| Formula | System | Method | Remark | Zinc-67 quadrupolar coupling C_Q [MHz] |
|---|---|---|---|---|
| amorphous InGaZnO4 (cooled at 3 K/ps) | Zn atom (bonded to 5 O; 3.40 Å from the defect) at an O vacancy holding one H (charge -1; as H on metal; the missing O was bonded to 1 In, 1 Ga and 1 Zn; nearest metals In at 1.7 Å, Ga at 1.8 Å, Zn at 2.1 Å, Zn at 2.8 Å and Ga at 3.1 Å) | LAK on r²SCAN geometries | such values missed their lab check; a learned potential made the glass; metals trap two of the electrons, and in HSE06 such forms are almost never as stable as charge +1 | -17.3 |